Computed values

Within r2SCAN meta-GGA, a chemically disordered alloy of Rh₀.₇₅Pd₀.₂₅Si (Pnma) is found to have an alloy mixing energy E_mix of -22.1 meV/atom, an enthalpic interaction parameter of -0.236 eV per shared site, a D_calc of 7.81 g/cm^3 and a relative volume deviation from Vegard's law of 0.5 %. Within r2SCAN meta-GGA, the chlorine-yttrium pair (Cl_O–Y_Zr) in m-ZrO₂ (remark: the host may rearrange around Cl_O–Y_Zr(+2)) is found to have a (4+/2+) defect level above the top of the valence band of -0.34 eV and a (2+/0) defect level above the top of the valence band of 0.00 eV. Within r2SCAN+rVV10 with HSE06 band edges, phosphorus-site sulfur (S_P) in trigonal SrCa₂P₂ (P3̄m1) is found to have a (+/0) defect level above the top of the valence band of 2.26 eV and a donor ionization energy (+/0) of 0.06 eV. Within r2SCAN+rVV10, monoclinic ZrTeSeS (P2₁/m) is found to have a Fermi-level density of states g(EF) in the presence of SOC of 0.05 per eV per atom.